| Formula | Space group | Functional | c$_{44}$ [GPa] |
|---|---|---|---|
| GaAl2P3 | P3m1 | PET-MAD-S 1.6 (machine-learned potential) | 41.99 |